With r²SCAN, we obtain for Ti$_{4}$ON$_{3}$ in Pm$\bar{3}$m a reflectance at 450 nm of 57 %, a reflectance at 550 nm of 80 %, a reflectance at 633 nm of 87 % and a reflectance at 650 nm of 88 %.
With r²SCAN, we obtain for Co4Al in I4/m a reflectance at 450 nm of 57 %, a reflectance at 550 nm of 57 %, a reflectance at 633 nm of 62 % and a reflectance at 650 nm of 63 %.
Calculations on Ca$_{2}$GeN$_{2}$ in P4$_{2}$/mbc with r²SCAN yield a reflectance at 450 nm of 23 %, a reflectance at 550 nm of 20 %, a reflectance at 633 nm of 19 % and a reflectance at 650 nm of 19 %.
Calculations on Ca$_{3}$Te$_{2}$ in R$\bar{3}$m with r2SCAN+rVV10 yield a reflectance at 450 nm of 17 %, a reflectance at 550 nm of 20 %, a reflectance at 633 nm of 18 % and a reflectance at 650 nm of 17 %.
Calculations on TaW2Mo5 in I4/mmm with r²SCAN yield a reflectance at 450 nm of 59 %, a reflectance at 550 nm of 56 %, a reflectance at 633 nm of 59 % and a reflectance at 650 nm of 60 %.
Calculations on BaPt$_{4}$Ga$_{6}$ in P$\bar{6}$m2 with r²SCAN yield a reflectance at 450 nm of 52 %, a reflectance at 550 nm of 64 %, a reflectance at 633 nm of 68 % and a reflectance at 650 nm of 68 %.
With r2SCAN+rVV10, we obtain for La$_{2}$Ge$_{2}$Bi in P4/mbm a reflectance at 450 nm of 52 %, a reflectance at 550 nm of 56 %, a reflectance at 633 nm of 55 % and a reflectance at 650 nm of 54 %.
With r²SCAN, we obtain for Sr$_{4}$Au$_{2}$Zn in R$\bar{3}$m a reflectance at 450 nm of 40 %, a reflectance at 550 nm of 37 %, a reflectance at 633 nm of 43 % and a reflectance at 650 nm of 46 %.
With r²SCAN, we obtain for MgCo$_{2}$B$_{2}$ in Fddd a reflectance at 450 nm of 41 %, a reflectance at 550 nm of 44 %, a reflectance at 633 nm of 52 % and a reflectance at 650 nm of 53 %.
With r²SCAN, we obtain for CaLaMg2 in P4/mmm a reflectance at 450 nm of 52 %, a reflectance at 550 nm of 60 %, a reflectance at 633 nm of 56 % and a reflectance at 650 nm of 58 %.
Calculations on Y$_{2}$Pt$_{3}$Al$_{4}$Si in P$\bar{4}$m2 with r²SCAN yield a reflectance at 450 nm of 47 %, a reflectance at 550 nm of 55 %, a reflectance at 633 nm of 56 % and a reflectance at 650 nm of 56 %.
With r2SCAN+rVV10, we obtain for Ba$_{2}$BiTe$_{4}$ in C2/m a reflectance at 450 nm of 35 %, a reflectance at 550 nm of 46 %, a reflectance at 633 nm of 50 % and a reflectance at 650 nm of 50 %.
With r²SCAN, we obtain for YScZn$_{2}$Sn$_{2}$ in P6$_{3}$/mmc a reflectance at 450 nm of 52 %, a reflectance at 550 nm of 53 %, a reflectance at 633 nm of 55 % and a reflectance at 650 nm of 57 %.
Calculations on Ba$_{2}$RhC$_{2}$ in P$\bar{3}$m1 with r²SCAN yield a reflectance at 450 nm of 38 %, a reflectance at 550 nm of 40 %, a reflectance at 633 nm of 35 % and a reflectance at 650 nm of 34 %.
Calculations on Zr$_{3}$Pd$_{2}$PtGa$_{3}$ in P$\bar{6}$ with r²SCAN yield a reflectance at 450 nm of 49 %, a reflectance at 550 nm of 56 %, a reflectance at 633 nm of 55 % and a reflectance at 650 nm of 56 %.
With r²SCAN, we obtain for Ba$_{2}$PtAu$_{3}$Sn$_{4}$ in P$\bar{4}$m2 a reflectance at 450 nm of 46 %, a reflectance at 550 nm of 56 %, a reflectance at 633 nm of 59 % and a reflectance at 650 nm of 59 %.
Calculations on lanthanum monogermanide (LaGe) in Cmcm with r²SCAN yield a reflectance at 450 nm of 44 %, a reflectance at 550 nm of 42 %, a reflectance at 633 nm of 45 % and a reflectance at 650 nm of 45 %.
With r²SCAN, we obtain for V$_{6}$AuAl in Pm$\bar{3}$ a reflectance at 450 nm of 58 %, a reflectance at 550 nm of 61 %, a reflectance at 633 nm of 60 % and a reflectance at 650 nm of 60 %.
With r²SCAN, we obtain for Ba$_{2}$LaPt$_{4}$Sn$_{3}$ in P$\bar{4}$m2 a reflectance at 450 nm of 35 %, a reflectance at 550 nm of 42 %, a reflectance at 633 nm of 53 % and a reflectance at 650 nm of 54 %.
With r²SCAN, we obtain for Au4GaSn2Sb in P2/m a reflectance at 450 nm of 81 %, a reflectance at 550 nm of 80 %, a reflectance at 633 nm of 78 % and a reflectance at 650 nm of 78 %.
Calculations on FeNiPt$_{2}$ in I4/mmm with r²SCAN yield a reflectance at 450 nm of 66 %, a reflectance at 550 nm of 64 %, a reflectance at 633 nm of 65 % and a reflectance at 650 nm of 64 %.
Calculations on NbMoRh6 in P4/mmm with r²SCAN yield a reflectance at 450 nm of 70 %, a reflectance at 550 nm of 71 %, a reflectance at 633 nm of 68 % and a reflectance at 650 nm of 67 %.
Calculations on Y$_{2}$Ir$_{9}$B$_{6}$ in P6/mmm with r²SCAN yield a reflectance at 450 nm of 44 %, a reflectance at 550 nm of 41 %, a reflectance at 633 nm of 42 % and a reflectance at 650 nm of 43 %.
With r²SCAN, we obtain for ZrNbAs in I4/mmm a reflectance at 450 nm of 54 %, a reflectance at 550 nm of 56 %, a reflectance at 633 nm of 56 % and a reflectance at 650 nm of 58 %.